As measured, SrS (face-centred cubic, Fm-3m) at ambient pressure has a band gap of 4.3 eV. We ran revPBE on B1 strontium sulfide (at 8 GPa) and found that its computed band-gap energy is 2.23 eV.